Calculated properties

ωB97M-V//ωB97X-D3(BJ) gives gaseous Y(OAc)3 (name: tris(acetato)yttrium) (remark: the ion is at best metastable) an Y 5s weight in the excess-electron MO of the relaxed anion of 37 %, an Y 4d weight in the excess-electron MO of the relaxed anion of 22 %, a proportion of the additional electron's orbital in the relaxed negative ion not described by the free atoms' occupied shells of 35 % and an excess-electron orbital RMS radius (optimised anion) of 3.0 Å.

hybrid DFT (HSE06) gives a lithium–carbon defect pair (Li$_\text{Al}$–C$_\text{N}$) in wurtzite aluminium nitride [P6$_3$mc, #186] (charge -2, spin 1/2, about C3v symmetry, nucleus: Al with 1 C at 1.89 Å and 3 N at 1.89 to 1.94 Å, 1.89 Å from the atom with the most spin, mean of 3 alike) a ²⁷Al quadrupolar coupling constant of -10.2 MHz, an asymmetry of the EFG tensor of 0.61, a ∫(ρ↑ − ρ↓) dV over the atom's Voronoi cell of 0.013 electrons, a l = 0 projected spin population in the atom's PAW sphere of -0.004 electrons, an integrated p spin density inside the atomic PAW sphere of -0.003 electrons and a d contribution to the site's PAW-sphere spin magnetisation of 0.007 electrons.

HSE06 ΔSCF on r2SCAN+rVV10 geometries gives an F atom (bonded to Mo; F-Mo 1.85 Å) of intact adsorbed MoF6 on bare wurtzite ZnO(10-10) (coverage 0.75 per nm²) (remark: its lab check passed, but had no case like this; at best metastable, as a reacted form is lower; a bond of the surface opens; less sure, as electrons probably drifted into a level that the hole pulls down) a F 1s BE (vs. E$_{vac}$ of the adsorbate-free surface, one-point calibration to experiment) of 689.77 eV.

optB88-vdW//rev-vdW-DF2 gives the reaction Ti(N(CH3)2)2Cl2* → Ti(N(CH3)2)Cl2* + N(CH3)2* on Si-terminated C54-TiSi2(111) precovered with 7.3 CH3 per nm² (1.36 nm² cell) (remark: the same calculation in rev-vdW-DF2 missed its lab check on clean surfaces' barriers; the layer has a lower arrangement that the search missed; the surface itself rearranges; counts from the reactant's rearranged layer; the top may be too high, as its layer is in a higher form than the reactant's; may include a further rebuilding of the surface; a lower path, on which other bonds change too, may exist) an E$_a$,app (from the gas-phase reactant) of 2.66 eV.

harmonic transition-state theory on rev-vdW-DF2 predicts that the reaction ZrCpCl3* → ZrCpCl2* + Cl* on Si-terminated ZrSi2(021) (axes c < a < b) (remark: this method missed its lab check on barriers; the barrier may be too low, as DFT didn't follow the whole path) has a log10 k$_{fwd}$ (s⁻¹) at 200 °C of 11.3, a log10 k$_{fwd}$ (s⁻¹) at 300 °C of 11.6, a log10 k$_{fwd}$ (s⁻¹) at 400 °C of 11.7, a log10 k$_b$ (s⁻¹ per site, unit coverages) at 300 °C of 3.0 and a common logarithm of the reaction probability per molecule striking the surface from the gas at 300 °C of 0.0.

hybrid DFT (HSE06) gives an aluminum-on-arsenic antisite defect in zinc blende aluminium arsenide (net spin 0 μB at charge +4 and 1 μB at charge +3) (remark: one charge is never the lowest (negative U); such energies were too low in their lab check) a vertical emission energy for radiative electron capture at charge state +4 of 1.42 eV and a vertical absorption energy for exciting a valence band electron to the defect at charge +4 of 0.67 eV.

RPBE predicts that F diffusion along the Σ9 (221)[1-10] symmetric tilt grain boundary in bcc W (remark: the same calculation in r2SCAN missed its lab check; may depend on the cell's width) has an activation energy for diffusion along [1$\bar{1}$0] (including any defect formation energy) of 1.77 eV, an activation energy for diffusion along [11$\bar{4}$] (including any defect formation energy) of 1.91 eV, a change in diffusion activation energy from bulk to boundary (direction of lowest activation energy) of 0.63 eV and a Q$_{gb}$,min − Q$_{bulk}$ + E$_{seg}$ of -2.77 eV.

DFT (r2SCAN) gives substitutional W solute on the Hf site at the (0001) deformation fault (I2) in hafnium metal [P6$_3$/mmc, #194] (remark: this method missed its lab check; a lower structure may be missing) a change in fault energy per 1% of sites, estimated for a dilute random solid solution of -16.1 mJ/m².

DFT (r2SCAN) predicts that a Zn atom (bonded to 4 O at 1.88 to 2.20 Å) in amorphous GaZnO_x (Ga/Zn = 1/1) (defect-free, quenched sample 8) (remark: such values missed their lab check; a learned potential made the glass) has a zinc-67 quadrupolar coupling C_Q of 31.0 MHz and an asymmetry η$_Q$ of the quadrupole coupling tensor of 0.48.

rev-vdW-DF2 predicts that the reaction AlH(CH$_3$)$_2$I* + Cu* → Al(CH$_3$)$_2$I* + CuH* on Al/Cu-terminated θ-CuAl$_2$(101) (remark: this method missed its lab check; a bond is so stretched that an adsorbate may be little more than its pieces; further bonds break past the saddle) has an E$_{act}$ vs. separately adsorbed reactants of 0.45 eV.

DFT-PBEsol predicts that Y impurity at the bcc-Mo Σ11(332)[1$\bar{1}$0] STGB (one solute atom per 0.93 nm²) (remark: only its sign in r2SCAN was checked against measurements) has a Rice-Wang strengthening energy per solute atom (positive = strengthening, negative = embrittling), solute in its most stable site on either fracture surface of -1.98 eV.

harmonic transition-state theory on optB88-vdW//rev-vdW-DF2 gives the SiH$_2$I$_2$* → SiH$_2$I* + I* step on Si-terminated t-WSi$_2$(112) at a CO precoverage of 9.6 nm⁻² (1.24 nm² cell) (remark: the same calculation in rev-vdW-DF2 missed its lab check on clean surfaces' barriers; the surface itself rearranges; the layer rearranges into a lower form than its reference; an adsorbed state may be short-lived; the layer has a lower arrangement that the search missed; the barrier may be too high, as the path starts above the reactants' lowest state; counts from the reactant's rearranged layer; the top may be too high, as its layer is in a higher form than the reactant's; the search may have missed a lower arrangement of the layer; may include a further rebuilding of the surface; the layer is metastable; only an estimate, as no saddle converged) a log10 k$_{fwd}$ (s⁻¹) at 200 °C of -5.8, a log10 k$_{fwd}$ (s⁻¹) at 300 °C of -2.4, a log10 k$_{fwd}$ (s⁻¹) at 400 °C of 0.1 and a log10 k$_b$ (s⁻¹ per site, unit coverages) at 300 °C of -15.1.

ωB97X-D3(BJ) gives the transition state for the gas-phase protolysis reaction RhF$_6$ + CH$_3$CH$_2$OH → Rh(CH$_3$CH$_2$O)F$_5$ + HF (doublet path, step 1 of 2) (remark: spin-contaminated) an interatomic distance R(Rh-F) for the bond cleaved during the reaction of 1.86 Å, a Rh-F Mayer bond order (bond broken by the reaction) of 0.74, an interatomic distance R(H-O) for the bond cleaved during the reaction of 1.00 Å, a H-O Mayer bond order (bond broken by the reaction) of 0.85, a r(Rh–O) for the bond made in the reaction of 3.24 Å and a Rh-O MBO (bond formed on reaction) of 0.00.

a mean-field microkinetic model on RPBE//rev-vdW-DF2 (worse than guessing on published processes) predicts that thermal ALD of RuAl on Al/Ru-terminated RuAl(110) from Ru(C6H6)(chd), then Al(C2H5)3 (doses: 10 Pa for 2 s then 100 Pa for 10 s, with 5 s purges, chd: 1,3-cyclohexadiene) (remark: this model missed its lab check; the model has no sink for the precursor's carbon, so any that stays limits growth; no growth of RuAl, with solid C favoured; that may be false, as this functional puts deposition too far uphill) has a net Al GPC at 200 °C of 0.00 atoms/nm², a net Ru GPC at 200 °C of 0.00 atoms/nm², a net Al GPC at 300 °C of 0.019 atoms/nm² and a net Ru GPC at 300 °C of 0.00 atoms/nm².

hybrid DFT (HSE06) gives an oxygen–hafnium defect pair (O$_\text{i}$–Hf$_\text{Al}$) in α-aluminum(III) oxide [R$\bar{3}$c, #167] (charge +2, spin 1/2, about C1 symmetry, nucleus: O with 4 Al at 1.87 to 2.03 Å, 3.55 Å from the atom with the most spin) a ¹⁷O hyperfine coupling (A$_{xx}$ + A$_{yy}$ + A$_{zz}$)/3 of -4.10 MHz, an anisotropic part b of the ¹⁷O hyperfine interaction (A∥ = a$_{iso}$ + 2b) of -2.98 MHz, a ¹⁷O quadrupole coupling constant of 2.29 MHz, an asymmetry of the EFG tensor of 0.72, a ∫(ρ↑ − ρ↓) dV over the atom's Voronoi cell of 0.016 electrons and a l = 0 projected spin population in the atom's PAW sphere of 0.001 electrons.

ωB97M(2) with measured sublimation enthalpies and rev-vdW-DF2's formation energy of the solid predicts that the reaction Ni(CH2CHCH2)2(g) + 4 SiH2I2(g) → NiSi2(s) + 2 SiI4(g) + 2 CH3CHCH2(g) + 3 H2(g) (remark: the same calculation in ωB97M-V missed its lab check) has a reaction enthalpy ΔH at T = 298 K of -1.88 eV.

PBEsol ΔSCF on r2SCAN+rVV10 geometries gives a C atom (in C2H6Al; bonded to 3 H and Al; C-Al 2.00 Å) of the adsorbed product of the step O-H* + AlMe3 → O-AlMe2* + CH4 on hydroxyl-covered β-Ga$_2$O$_3$(010) slab with 5.8 terminal and 5.8 bridging OH per nm² of surface (coverage 0.73 per nm²) (remark: its lab check passed, but had no case like this; the product may have lower forms) a C 1s BE (vs. E$_{vac}$ of the adsorbate-free surface, one-point calibration to experiment) of 287.71 eV.

r2SCAN ΔSCF on r2SCAN+rVV10 geometries gives an F atom (in F5W; bonded to W, and to Hf of the surface; F-W 1.98 Å, F-surface Hf 2.17 Å) of the adsorbed product of the step WF6 → WF5* + F* on bare monoclinic HfO2(-111) (coverage 0.76 per nm²) (remark: its lab check passed, but had no case like this; the product may have lower forms) a F 1s BE (vs. E$_{vac}$ of the adsorbate-free surface, one-point calibration to experiment) of 691.08 eV.

DD-r2SCAN gives N on O's site in hexagonal La2O3 [P-3m1] (net spin 0 μB at charge +7 and 1 μB at charge +6, in a metastable form at charge +6) (remark: it has rearranged away from the named sites; one charge is never the lowest (negative U); an unsure charge correction; the host also self-traps holes; such values missed their lab check) a photon energy of vertical emission on hole capture at charge +6, if radiative of 2.90 eV and a vertical absorption energy for exciting a valence band electron to the defect at charge +7 of 5.31 eV.

r2SCAN-D4//ωB97X-D3(BJ) predicts that the product complex of the gas-phase ligand exchange Cu(dmap)2 + SiH(CH3)3 → CuH(dmap) + Si(CH3)3(OCH(CH2N(CH3)2)(CH3)) (doublet; dmap: 1-dimethylamino-2-propoxide) (remark: not checked against measurements) has an enthalpy change from the free reactants at 298 K of -45.8 kJ mol⁻¹.

PBEsol on HSE06 geometries predicts that Pt on Ge's site in diamond-cubic Ge [Fd-3m] (at the measured lattice, charge -1, spin 1/2, about Cs symmetry, nucleus: Ge with 4 Ge at 2.45 Å, 6.26 Å from the atom with the most spin, mean of 2 alike) (remark: not a gapped ground state in this method; sensitive to the k-mesh) has a ∫(ρ↑ − ρ↓) dV over the atom's Voronoi cell of 0.008 electrons.

DFT (r2SCAN) gives interstitial H near the interface of HfSiO4 on Si(001) (4.1 Å into the amorphous HfSiO4 from interface 2, the lower (001) face of Si against HfSiO4, bonded to 1 O at charge +1, bonded to 1 Hf + 1 Si at charge -1) (remark: one site in one model; one charge is only metastable; includes a wider rearrangement of the stack; the same calculation in HSE06 missed its lab check) a thermodynamic transition level ε(+1/-1) relative to the Si valence band maximum of 0.81 eV.

RPBE on r2SCAN geometries gives an extra Ni atom in amorphous Ni55W45 (relaxed from the largest voids, mean over sites) (remark: the same calculation in r2SCAN missed its lab check; a learned potential made the glass; a lower path may be missing; single hops understate the barrier to diffusion) a lowest single-hop migration barrier of 1.54 eV.

hybrid DFT (HSE06) gives palladium on the barium site in rhombohedral barium metatitanate [R3m, #160] (remark: less sure for a partly filled d or f shell; the host's gap is unsure) a charge-state transition level (+/2+) referenced to the VBM of 0.91 eV, a charge-state transition level (+/2+) under the CBM of 3.25 eV, a charge-state transition level (0/+) referenced to the VBM of 1.23 eV, a donor ionization energy (0/+) of 2.93 eV, an acceptor ionization energy (-/0) of 2.72 eV and a charge-state transition level (-/0) under the CBM of 1.44 eV.

DFT (r2SCAN) predicts that an O atom (bonded to 1 In and 2 Ga at 1.86 to 2.24 Å) in non-crystalline In–Ga–Zn oxide with [In]:[Ga]:[Zn] = 2:3:1 (defect-free, quenched sample 4) (remark: such values missed their lab check; a learned potential made the glass) has a ¹⁷O C_Q of 5.73 MHz and an asymmetry η$_Q$ of the quadrupole coupling tensor of 0.48.

optB88-vdW//rev-vdW-DF2 gives the reaction H2O* + O* → 2 OH* on Ni/Si-terminated NiSi(111) precovered with 13.0 O per nm² (1.16 nm² cell) (remark: the same calculation in rev-vdW-DF2 missed its lab check on clean surfaces' barriers; the layer has a lower arrangement that the search missed; the surface itself rearranges; the layer rearranges into a lower form than its reference; may include a further rebuilding of the surface; the top lies below the separated reactants or products) a ΔE$_{TS}$ relative to the clean surface (gas-phase reference for both) of -1.99 eV.

LC-ωPBE-D3(BJ)/SMD//B3LYP-D4 gives Zr–O bond cleavage by HF in the zirconium silicate cluster model Zr(OSiH$_3$)$_2$(OH)-OSiH$_3$ in aqueous solution (3 further explicit waters, etchant at 1 mol/L, a path on which the metal first binds the new group) (remark: this method missed its lab check; includes the metal's uptake of water; the metal may hold too few waters; forms with a further bridge, which can be much lower, were left out) a ΔG of the product complex vs. separated reactants (25 °C) of -40.6 kJ mol⁻¹.

DFT-PBEsol predicts that an SnS-type monolayer of SnSiS$_2$ (Si and S above, Sn and S below) (in a form with the polar displacement turned along the zigzag axis, on the polar form's lattice) (remark: not checked against measurements; the gap closes away from the polar form, so it's sensitive to the k-mesh) has an E − E$_{polar}$ of 415.95 meV per 4-atom cell.

HISS gives S on As's site with added H near the interface of Al2O3 on As-terminated In0.5Ga0.5As(001) (4.0 Å into the In0.5Ga0.5As from interface 1, the upper As-terminated (001) face of In0.5Ga0.5As against Al2O3) (remark: one site in one model; its depth differs with its charge; the same calculation in HSE06 missed its lab check) a defect transition level (+2/0) above E$_V$ of In$_{0.5}$Ga$_{0.5}$As of 0.25 eV.

ωB97X-D3(BJ) gives gaseous ScH(NEtMe)2⁺ (doublet, rearranged, cation of: bis(ethylmethylamido)hydridoscandium) a Hirshfeld charge q(Sc) of 0.65 e and an unpaired spin population on scandium from Hirshfeld analysis of 0.03.

LAK on r2SCAN geometries predicts that an O atom (of a hydroxyl; neighbours Ga at 1.94 Å (which has 5 O), In at 2.36 Å (6 O); H at 0.968 Å; 0.97 Å from the defect) at interstitial H (charge -1; as a hydroxyl; nearest metals Ga at 2.4 Å, Ga at 2.7 Å, In at 2.8 Å, In at 3.0 Å and Ga at 3.1 Å) in amorphous In-Ga-Zn oxide (In:Ga:Zn = 1:4:1) (remark: such values missed their lab check; a learned potential made the glass; metals trap two of the electrons, and in HSE06 such forms are almost never as stable as charge +1; the sign means little, as η is near 1) has a ¹⁷O C_Q of 7.18 MHz and an asymmetry η$_Q$ of the quadrupole coupling tensor of 0.95.

DFT (r2SCAN) predicts that the substitutional-interstitial Ni-H pair (Ni on the Cu site) in copper [Fm$\bar{3}$m, #225] (108-site supercell, 1.64 Å apart, sharing 4 host neighbours, H beside 5 Cu) has a shortest hydrogen-copper distance of 1.84 Å.